When BiSbAs2 in R3m (+1% [1-100] uniaxial strain) is calculated with r2SCAN+rVV10, the volume is 28.3 Å³ per atom.
When cubic niobium monocarbide (+1.5% [111] uniaxial strain) is calculated with PET-MAD-S 1.6 (machine-learned potential), the energy relative to the unstrained cell is 1.317 meV/atom and the uniaxial stress, positive in tension is 2.663 GPa.
We ran r2SCAN-L on SnSi2Ge3 in I-4m2 (-1% uniaxial strain along [001]) and found that its energy relative to the unstrained cell is 1.113 meV/atom and its uniaxial stress, positive in tension is -0.785 GPa.
We ran DFT-PBEsol on Ti2Nb2N3 in I4/mmm and found that its theoretical band gap is 0.00 eV.
We ran MACE-MPA-0 (machine-learned potential) on Cd3BiClI2 in Pm (remark: doubtful: it relaxed to a cell whose proportions differ from the given one's by over 8%) and found that its formation energy is -0.56 eV per atom.
When Y3AsTe2 in P-3m1 is calculated with DFT-PBEsol, the formation energy is -1.50 eV per atom.
We ran DFT-PBEsol on Sr4SSe3 in P4/mmm and found that its formation energy is -2.10 eV per atom.
When NaLiTa2S4 in P-3m1 is calculated with DFT-PBEsol, the static dielectric constant is 13.2.
We ran DFT-HSE06 on WMoN2 in P3m1 and found that its density of states within about 0.2 eV of the Fermi level is 0.417 states/eV per atom, its mean Fermi velocity is 4.087 10⁵ m/s, its shear modulus (Hill average) is 85.30 GPa, its Young's modulus (Hill average) is 234.3 GPa, its elastic constant C11 is 392.7 GPa and its elastic constant C12 is 190.7 GPa.
We ran DFT-PBEsol on CaAl4As4Se in R3m (remark: without LO-TO splitting) and found that its highest zone-center phonon frequency is 373 cm⁻¹.
We ran PET-MAD-S 1.6 (machine-learned potential) on cobalt antimony sulfide in P213 and found that its mean lattice thermal conductivity at 300 K is 15.01 W/(m K) and its mean lattice thermal conductivity at 300 K with a single isotope of each element is 15.15 W/(m K). Experimentally, CoSbS (phase not stated) has a thermal conductivity of 9.6 W/(m K) (298 K).
When V3Cr2W7 in Immm (+3.6% equibiaxial strain in (100)) is calculated with vdW-DF3-opt2, the theoretical band gap is 0.00 eV.